With r2SCAN meta-GGA, we obtain for FePtNi₆ (space group P4/mmm) (+3.38% shear strain between [100] and [001]) a magnetic moment per atom of 1.0 Bohr magnetons per atom.
Calculations on TiVO₄ (space group P-42₁m) (+1% biaxial strain in the (001) plane) with DFT (PBE) yield a magnetic moment per atom of 0.2 Bohr magnetons per atom.